Calculations on a (110)-oriented surface of bismuth scandium selenide (BiScSe) (space group P4/nmm, #129) with r2SCAN+rVV10 yield a surface energy of 0.55 J/m².